## C4H12Br4CuN2 [C2/c]
r²SCAN+D3(BJ) results
net magnetic moment: 0.0 μB per atom